Calculated properties

[r²SCAN] AgBa2Fe2N3 (Cc): E_form = -0.54 eV atom⁻¹